Mn3CrTa2 (space group R-3m, No. 166) was studied in WC (remark: doubtful: it includes the strain energy of another functional's geometry), where its ΔHf equals -0.22 eV/atom.
Within AM05, GaCuV4 (space group Cmmm, No. 65) (remark: doubtful: it includes the strain energy of another functional's geometry) is found to have a ΔHf of -0.01 eV/atom.
Within DFT-LDA, WRhCu2 (space group P4/mmm) is found to have a ΔHf of 0.33 eV/atom.
Within GGA-PBEsol, Li3PS4 (space group P-43m, No. 215) is found to have a ΔHf of -0.96 eV/atom.
PbSnGe7Si (space group Cm, No. 8) was studied in r2SCAN meta-GGA, where its ΔHf equals 0.10 eV/atom.
Within WC, BiScBa2O6 (space group R-3, No. 148) is found to have a ΔHf of -2.59 eV/atom.
Within PET-OMat-S (machine-learned potential), Cd2Hg2ZnSe5 (space group R3m) is found to have a ΔHf of -0.45 eV/atom.
Cu3Hg2 (space group C2/m, No. 12) was studied in MACE-MPA-0 (machine-learned potential), where its ΔHf equals 0.18 eV/atom.
Within GGA-PBEsol, AgSbSe2 (space group Pnma) is found to have a ΔHf of -0.15 eV/atom. Measurements on AgSbSe2 (Fm-3m) find a formation enthalpy of -91 kJ/mol (298 K, EMF).
Nb2GaLuO8 (space group Cm, No. 8) was studied in MACE-MPA-0 (machine-learned potential), where its ΔHf equals -2.83 eV/atom.
Within r2SCAN+D3(BJ), In3GaS4 (space group R3m) is found to have a ΔHf of -0.75 eV/atom.
Ga2In2P3As (space group Cmm2, No. 35) was studied in r2SCAN meta-GGA, where its ΔHf equals -0.41 eV/atom.
Within r2SCAN meta-GGA, Te4O9 (space group R-3, No. 148) (remark: doubtful: it includes the strain energy of another functional's geometry) is found to have a ΔHf of -1.10 eV/atom.
Within optPBE-vdW, Sb2Te5 (space group Fdd2) (remark: doubtful: it relaxed to a cell whose proportions differ from the given one's by over 8%) is found to have a ΔHf of 0.04 eV/atom.
Within SevenNet-l3i5 (machine-learned potential), Sn2Ta2O7 (space group C2/m) is found to have a ΔHf of -2.22 eV/atom.
Cu3ZnGa2 (space group P4/mmm) was studied in r2SCAN meta-GGA, where its ΔHf equals -0.03 eV/atom.
Within r2SCAN-L, CuFeSb (space group P4/nmm) (remark: doubtful: it includes the strain energy of another functional's geometry) is found to have a ΔHf of 0.03 eV/atom.
LaAu4 (space group I4/mmm) was studied in mBEEF, where its ΔHf equals -0.68 eV/atom.
Within DFT-LDA, WK2RbS4 (space group I-42m, No. 121) is found to have a ΔHf of -1.05 eV/atom.
Within PBEsol+D3(BJ), SnHg2GeAs4 (space group I-4, No. 82) (remark: doubtful: it includes the strain energy of another functional's geometry) is found to have a ΔHf of 0.07 eV/atom.
Within r2SCAN+D3(BJ), Bi6Ca4O13 (space group Amm2, No. 38) (remark: doubtful: it includes the strain energy of another functional's geometry) is found to have a ΔHf of -2.06 eV/atom.
Within r2SCAN meta-GGA, AlZn2Sc3Mg3 (space group P-62m, No. 189) is found to have a ΔHf of -0.23 eV/atom.
Within r2SCAN meta-GGA, Ga2Cd2Sr (space group I4/mmm, No. 139) is found to have a ΔHf of -0.41 eV/atom.
Within DFT-LDA, PbB2GeO6 (space group R-3) (remark: doubtful: it includes the strain energy of another functional's geometry) is found to have a ΔHf of -2.30 eV/atom.
Within GGA-PBEsol, Al5In2As4P3 (space group R3m, No. 160) is found to have a ΔHf of -0.38 eV/atom.
Ga3Cu2InO6 (space group C2/m, No. 12) was studied in MACE-MPA-0 (machine-learned potential), where its ΔHf equals -1.42 eV/atom.
Within MS0, InHg2AgTe3Se (space group Cm, No. 8) is found to have a ΔHf of -0.28 eV/atom.
Within r2SCAN+D3(BJ), Hf2ZrTiN4 (space group Pmmm) is found to have a ΔHf of -1.97 eV/atom.
ZnHOF (space group R3m) (started as Cm) was studied in r2SCAN+D3(BJ)-ATM, where its ΔHf equals -1.80 eV/atom.
Within GGA-PBEsol, IrCo2GeSi2 (space group P4mm) is found to have a ΔHf of -0.36 eV/atom.
Within PET-MAD-S 1.6 (machine-learned potential), Al4P3Bi (space group R3m) is found to have a ΔHf of -0.46 eV/atom.
Within r2SCAN meta-GGA, CaCdSn (space group P63mc) is found to have a ΔHf of -0.60 eV/atom.